DFT results

Formula; System; Theory; Remark; Result
amorphous oxide with a metal composition of In:Ga:Zn = 2:1:2; "In atom (neighbours O at 2.06, 2.11, 2.19, 2.26, 2.29 and 2.49 Å; nearest metal Ga at 2.86 Å; 5.68 Å from the defect) at an O vacancy holding one H (charge 0; as H on metal; the missing O was bonded to 2 In and 1 Zn; nearest metals Zn at 1.8 Å, In at 2.2 Å, In at 2.3 Å, Zn at 2.9 Å and Ga at 3.5 Å)"; HSE06 on r2SCAN geometries; "not checked against measurements; a learned potential made the glass; it may ionize in a larger cell; this method's Ga and In couplings were 30 to 70% too small in two measured radicals; the isotropic part lacks core polarization; this form is never the stable one in HSE06"; "¹¹⁵In Fermi contact hyperfine coupling 179 MHz; smallest-magnitude eigenvalue of the In-115 hyperfine matrix 173 MHz; intermediate-magnitude principal value of the ¹¹⁵In hyperfine tensor 173 MHz; A_max(¹¹⁵In) (hyperfine principal value of largest magnitude) 190 MHz"
a-InGaZnO4 at a low density of 5.24 g/cm³; "In atom (neighbours O at 1.98, 2.06 and 2.09 Å; H at 1.90 Å; nearest metal Zn at 3.31 Å; 1.9 Å from the defect) at an O vacancy holding one H (charge 0; as H on metal; the missing O was bonded to 2 In, 1 Ga and 1 Zn; nearest metals Zn at 1.7 Å, Ga at 1.9 Å, In at 2.3 Å, In at 2.6 Å and In at 3.9 Å)"; r²SCAN; "not checked against measurements; a learned potential made the glass; this method's Ga and In couplings were 30 to 70% too small in two measured radicals; the isotropic part lacks core polarization; this form is never the stable one in HSE06"; "¹¹⁵In Fermi contact hyperfine coupling 468 MHz; smallest-magnitude eigenvalue of the In-115 hyperfine matrix 433 MHz; intermediate-magnitude principal value of the ¹¹⁵In hyperfine tensor 436 MHz; A_max(¹¹⁵In) (hyperfine principal value of largest magnitude) 534 MHz"
amorphous oxide with a metal composition of In:Ga:Zn = 1:4:1; "In atom (neighbours O at 2.07, 2.09, 2.16, 2.20 and 2.38 Å; nearest metal Ga at 3.03 Å; 4.32 Å from the defect) at an O vacancy holding one H (charge 0; as H on metal; the missing O was bonded to 1 In and 2 Ga; nearest metals Ga at 1.7 Å, Ga at 2.1 Å, In at 3.0 Å, Ga at 3.2 Å and Ga at 3.3 Å)"; LAK on r2SCAN geometries; "not checked against measurements; a learned potential made the glass; it may ionize in a larger cell; the isotropic part lacks core polarization; this form is never the stable one in HSE06"; "¹¹⁵In Fermi contact hyperfine coupling 86.0 MHz; smallest-magnitude eigenvalue of the In-115 hyperfine matrix 83.0 MHz; intermediate-magnitude principal value of the ¹¹⁵In hyperfine tensor 86.0 MHz; A_max(¹¹⁵In) (hyperfine principal value of largest magnitude) 89.0 MHz"
amorphous In-Zn mixed oxide with a molar In-to-Zn ratio of 5:1; "In atom (neighbours O at 2.02, 2.14, 2.21, 2.22, 2.37 and 2.51 Å; nearest metal In at 3.25 Å; 4.41 Å from the defect) at an O vacancy with one H 2.5 Å away (charge 0; as H on metal; the missing O was bonded to 3 In and 1 Zn; the metals nearest to the vacant site are In at 2.0 Å, In at 2.4 Å, In at 2.5 Å, In at 2.5 Å and Zn at 3.7 Å)"; r²SCAN; "not checked against measurements; a learned potential made the glass; it may ionize in a larger cell; this method's Ga and In couplings were 30 to 70% too small in two measured radicals; the isotropic part lacks core polarization; this form is never the stable one in HSE06"; "¹¹⁵In Fermi contact hyperfine coupling 67.5 MHz; smallest-magnitude eigenvalue of the In-115 hyperfine matrix 65.4 MHz; intermediate-magnitude principal value of the ¹¹⁵In hyperfine tensor 65.9 MHz; A_max(¹¹⁵In) (hyperfine principal value of largest magnitude) 71.2 MHz"
amorphous In-Ga mixed oxide with a molar In-to-Ga ratio of 1:2; "In atom (neighbours O at 2.10, 2.11, 2.12, 2.13, 2.21 and 2.40 Å; nearest metal Ga at 3.13 Å; 4.81 Å from the defect) at an O vacancy (charge +1; the missing O was bonded to 1 In and 2 Ga; nearest metals Ga at 1.6 Å, In at 1.8 Å, Ga at 2.6 Å, Ga at 3.3 Å and In at 3.4 Å)"; r²SCAN; "not checked against measurements; a learned potential made the glass; this method's Ga and In couplings were 30 to 70% too small in two measured radicals; the isotropic part lacks core polarization; this form is never the stable one in HSE06"; "¹¹⁵In Fermi contact hyperfine coupling 64.9 MHz; smallest-magnitude eigenvalue of the In-115 hyperfine matrix 61.7 MHz; intermediate-magnitude principal value of the ¹¹⁵In hyperfine tensor 62.2 MHz; A_max(¹¹⁵In) (hyperfine principal value of largest magnitude) 70.8 MHz"
amorphous In-Ga mixed oxide with a molar In-to-Ga ratio of 1:5; "metal with the most spin at an O vacancy holding one H (charge 0; with one electron trapped on metals)"; HSE06 on r2SCAN geometries; "not checked against measurements; a learned potential made the glass; this method's Ga and In couplings were 30 to 70% too small in two measured radicals; the isotropic part lacks core polarization; such forms are almost never the stable ones; some sites may ionize in a larger cell; some sites aren't minima in HSE06; some sites have a separate and much higher structure than the next lower charge's"; "¹¹⁵In isotropic hfc, average over 8 sites occupied by In 4544 MHz; isotropic ¹¹⁵In HFCC (minimum over 8 sites with In as that atom) 2849 MHz; isotropic hyperfine coupling constant (hfcc) of indium-115, maximum for the 8 sites in which that atom is indium 6785 MHz; scatter (1σ) of the isotropic ¹¹⁵In hyperfine coupling over 8 sites where that is In 1421 MHz"
amorphous oxide with a metal composition of In:Ga:Zn = 1:3:2; "In atom (neighbours O at 2.02, 2.15, 2.15 and 2.61 Å; nearest metal Ga at 2.94 Å; 2.02 Å from the defect) with the most spin in its sphere at an O vacancy with one H 2.4 Å away (charge 0; as H on metal; the missing O was bonded to 2 In, 1 Ga and 1 Zn; the metals nearest to the vacant site are In at 2.0 Å, In at 2.1 Å, Ga at 2.2 Å, Zn at 2.5 Å and Zn at 3.6 Å)"; LAK on r2SCAN geometries; "not checked against measurements; a learned potential made the glass; the isotropic part lacks core polarization; this form is never the stable one in HSE06"; "¹¹⁵In Fermi contact hyperfine coupling 4646 MHz; smallest-magnitude eigenvalue of the In-115 hyperfine matrix 4549 MHz; intermediate-magnitude principal value of the ¹¹⁵In hyperfine tensor 4553 MHz; A_max(¹¹⁵In) (hyperfine principal value of largest magnitude) 4836 MHz"